Relaxed structures from a DFT study of SiH2I2 adsorbed on Si-terminated tetragonal MoSi2(112) precovered with 6.5 Br per nm²

They can include metastable forms and reference structures, such as a clean host or a free molecule. Learned potentials proposed many of the starting structures, and made any amorphous part.

A slab (Br8H2I2Mo24Si61), relaxed in rev-vdW-DF2 with the first 48 atoms held:
97
Lattice="12.8556 0 0 -3.222 9.6417 0 0 0 27.5" pbc="T T F"
Si 3.178 3.18 6
Si 9.606 3.18 6
Si -0.039 6.394 6
Si 6.389 6.394 6
Si 3.172 9.608 6
Si 9.6 9.608 6
Si 5.609 2.397 6.673
Si 12.036 2.397 6.673
Si 2.392 5.611 6.673
Si 8.82 5.611 6.673
Si -0.825 8.825 6.673
Si 5.603 8.825 6.673
Mo 1.581 1.583 7.321
Mo 8.009 1.583 7.321
Mo 4.793 4.797 7.321
Mo 11.22 4.797 7.321
Mo 1.576 8.011 7.321
Mo 8.004 8.011 7.321
Si 3.982 0.769 7.968
Si 10.41 0.769 7.968
Si 0.765 3.983 7.968
Si 7.193 3.983 7.968
Si 3.977 7.197 7.968
Si 10.404 7.197 7.968
Si 3.196 3.199 8.641
Si 9.624 3.199 8.641
Si -0.02 6.413 8.641
Si 6.407 6.413 8.641
Si 3.191 9.627 8.641
Si 9.619 9.627 8.641
Mo 5.597 2.385 9.289
Mo 12.024 2.385 9.289
Mo 2.38 5.599 9.289
Mo 8.808 5.599 9.289
Mo -0.836 8.813 9.289
Mo 5.591 8.813 9.289
Si 1.57 1.571 9.937
Si 7.997 1.571 9.937
Si 4.781 4.785 9.937
Si 11.209 4.785 9.937
Si 1.564 7.999 9.937
Si 7.992 7.999 9.937
Si 4 0.787 10.609
Si 10.428 0.787 10.609
Si 0.784 4.001 10.609
Si 7.212 4.001 10.609
Si 3.995 7.215 10.609
Si 10.423 7.215 10.609
Mo 3.207 3.197 11.243
Mo 9.608 3.199 11.243
Mo -0.036 6.407 11.257
Mo 6.409 6.393 11.279
Mo 3.203 9.632 11.254
Mo 9.616 9.608 11.265
Si 2.416 5.607 11.85
Si 5.611 2.4 11.868
Si 12.004 2.4 11.892
Si 8.752 5.66 11.882
Si -0.833 8.819 11.863
Si 5.625 8.833 11.877
Si 8.038 1.622 12.602
Si -1.476 4.742 12.582
Si 1.598 1.57 12.737
Si 4.792 4.777 12.721
Si 1.579 8 12.749
Si 8.024 8.017 12.787
Mo 4.011 0.776 13.103
Mo 0.847 4.001 13.122
Mo 3.98 7.223 13.098
Mo 10.434 0.803 13.181
Mo -2.377 7.253 13.223
Mo 7.218 3.936 13.26
Si 3.213 3.145 13.83
Si 0.042 6.343 13.841
Si 6.268 6.624 13.841
Si 3.188 9.583 13.821
Si 9.644 9.576 13.833
Si 9.538 4.873 13.989
Si -0.462 2.243 14.474
Si 5.63 2.256 14.484
Si 9.293 2.61 14.539
Si 2.528 5.598 14.462
Si -0.521 8.747 14.456
Si 5.535 8.95 14.516
Br 6.683 5.197 15.632
Br 9.934 6.406 15.764
Br 5.347 2.162 16.733
Br -0.188 2.374 16.717
Br 2.539 5.608 16.722
Br -0.524 8.8 16.714
Br 9.001 2.617 16.786
Br 5.453 8.599 16.763
H 8.921 8.931 17.261
Si 8.561 8.891 18.702
H 10.605 0.089 19.03
I 8.054 6.547 19.273
I 0.823 0.073 20.028

A slab (Br8H2I2Mo24Si61), relaxed in rev-vdW-DF2 with the first 48 atoms held:
97
Lattice="12.8556 0 0 -3.222 9.6417 0 0 0 27.5" pbc="T T F"
Si 3.178 3.18 6
Si 9.606 3.18 6
Si -0.039 6.394 6
Si 6.389 6.394 6
Si 3.172 9.608 6
Si 9.6 9.608 6
Si 5.609 2.397 6.673
Si 12.036 2.397 6.673
Si 2.392 5.611 6.673
Si 8.82 5.611 6.673
Si -0.825 8.825 6.673
Si 5.603 8.825 6.673
Mo 1.581 1.583 7.321
Mo 8.009 1.583 7.321
Mo 4.793 4.797 7.321
Mo 11.22 4.797 7.321
Mo 1.576 8.011 7.321
Mo 8.004 8.011 7.321
Si 3.982 0.769 7.968
Si 10.41 0.769 7.968
Si 0.765 3.983 7.968
Si 7.193 3.983 7.968
Si 3.977 7.197 7.968
Si 10.404 7.197 7.968
Si 3.196 3.199 8.641
Si 9.624 3.199 8.641
Si -0.02 6.413 8.641
Si 6.407 6.413 8.641
Si 3.191 9.627 8.641
Si 9.619 9.627 8.641
Mo 5.597 2.385 9.289
Mo 12.024 2.385 9.289
Mo 2.38 5.599 9.289
Mo 8.808 5.599 9.289
Mo -0.836 8.813 9.289
Mo 5.591 8.813 9.289
Si 1.57 1.571 9.937
Si 7.997 1.571 9.937
Si 4.781 4.785 9.937
Si 11.209 4.785 9.937
Si 1.564 7.999 9.937
Si 7.992 7.999 9.937
Si 4 0.787 10.609
Si 10.428 0.787 10.609
Si 0.784 4.001 10.609
Si 7.212 4.001 10.609
Si 3.995 7.215 10.609
Si 10.423 7.215 10.609
Mo 3.207 3.196 11.244
Mo 9.608 3.199 11.243
Mo -0.036 6.407 11.257
Mo 6.408 6.393 11.279
Mo 3.203 9.632 11.255
Mo 9.616 9.608 11.264
Si 5.611 2.4 11.868
Si 12.003 2.399 11.893
Si 2.416 5.606 11.85
Si 8.752 5.661 11.88
Si -0.832 8.819 11.863
Si 5.625 8.834 11.879
Si 8.038 1.623 12.602
Si -1.475 4.742 12.582
Si 1.598 1.571 12.734
Si 4.792 4.777 12.721
Si 1.578 8 12.749
Si 8.024 8.017 12.785
Mo 4.011 0.777 13.104
Mo 0.847 4.001 13.124
Mo 3.979 7.223 13.098
Mo 10.434 0.802 13.18
Mo -2.376 7.253 13.222
Mo 7.218 3.936 13.257
Si 3.213 3.145 13.83
Si 0.042 6.343 13.841
Si 6.267 6.628 13.841
Si 3.189 9.583 13.821
Si 9.644 9.575 13.831
Si 9.538 4.87 13.984
Si -0.453 2.238 14.478
Si 5.632 2.257 14.484
Si 9.292 2.609 14.539
Si 2.527 5.599 14.462
Si -0.526 8.75 14.456
Si 5.533 8.949 14.525
Br 6.685 5.199 15.63
Br 9.932 6.408 15.758
Br 5.355 2.163 16.734
Br -0.191 2.337 16.724
Br 2.544 5.608 16.722
Br -0.514 8.789 16.722
Br 9.005 2.619 16.782
Br 5.45 8.614 16.769
H 8.612 8.9 17.323
Si 8.803 8.67 18.778
H -2.642 8.865 19.2
I 8.19 6.332 19.258
I 10.626 0.591 20.044

A slab (Br8H2I2Mo24Si61), relaxed in rev-vdW-DF2 with the first 48 atoms held:
97
Lattice="12.8556 0 0 -3.222 9.6417 0 0 0 27.5" pbc="T T F"
Si 3.178 3.18 6
Si 9.606 3.18 6
Si -0.039 6.394 6
Si 6.389 6.394 6
Si 3.172 9.608 6
Si 9.6 9.608 6
Si 5.609 2.397 6.673
Si 12.036 2.397 6.673
Si 2.392 5.611 6.673
Si 8.82 5.611 6.673
Si -0.825 8.825 6.673
Si 5.603 8.825 6.673
Mo 1.581 1.583 7.321
Mo 8.009 1.583 7.321
Mo 4.793 4.797 7.321
Mo 11.22 4.797 7.321
Mo 1.576 8.011 7.321
Mo 8.004 8.011 7.321
Si 3.982 0.769 7.968
Si 10.41 0.769 7.968
Si 0.765 3.983 7.968
Si 7.193 3.983 7.968
Si 3.977 7.197 7.968
Si 10.404 7.197 7.968
Si 3.196 3.199 8.641
Si 9.624 3.199 8.641
Si -0.02 6.413 8.641
Si 6.407 6.413 8.641
Si 3.191 9.627 8.641
Si 9.619 9.627 8.641
Mo 5.597 2.385 9.289
Mo 12.024 2.385 9.289
Mo 2.38 5.599 9.289
Mo 8.808 5.599 9.289
Mo -0.836 8.813 9.289
Mo 5.591 8.813 9.289
Si 1.57 1.571 9.937
Si 7.997 1.571 9.937
Si 4.781 4.785 9.937
Si 11.209 4.785 9.937
Si 1.564 7.999 9.937
Si 7.992 7.999 9.937
Si 4 0.787 10.609
Si 10.428 0.787 10.609
Si 0.784 4.001 10.609
Si 7.212 4.001 10.609
Si 3.995 7.215 10.609
Si 10.423 7.215 10.609
Mo 3.206 3.196 11.244
Mo 9.608 3.2 11.244
Mo -0.036 6.406 11.26
Mo 6.408 6.393 11.276
Mo 3.204 9.632 11.256
Mo 9.617 9.608 11.255
Si 5.61 2.399 11.87
Si 12.006 2.4 11.893
Si 2.415 5.607 11.852
Si 8.752 5.659 11.877
Si -0.83 8.819 11.862
Si 5.625 8.833 11.877
Si 8.041 1.622 12.606
Si -1.479 4.742 12.589
Si 1.599 1.57 12.733
Si 4.791 4.774 12.72
Si 1.578 7.997 12.757
Si 8.018 8.017 12.777
Mo 4.01 0.775 13.104
Mo 0.846 4 13.13
Mo 3.984 7.221 13.1
Mo 10.439 0.804 13.174
Mo -2.38 7.257 13.215
Mo 7.217 3.936 13.262
Si 3.217 3.139 13.832
Si 0.039 6.341 13.847
Si 6.274 6.607 13.841
Si 3.199 9.575 13.825
Si 9.642 9.575 13.813
Si 9.526 4.889 13.992
Si -0.44 2.228 14.485
Si 5.65 2.232 14.484
Si 9.309 2.62 14.535
Si 2.546 5.581 14.458
Si -0.528 8.746 14.459
Si 5.575 8.929 14.522
Br 6.648 5.173 15.64
Br 9.842 6.479 15.739
Br -0.175 2.141 16.736
Br 5.372 2.127 16.734
Br 2.578 5.612 16.721
Br -0.522 8.78 16.721
Br 9.027 2.652 16.782
Br 5.609 8.623 16.77
H -0.65 5.41 17.53
Si -0.864 5.302 18.995
H -0.639 3.927 19.508
I 9.655 5.916 19.476
I 0.698 6.814 20.132
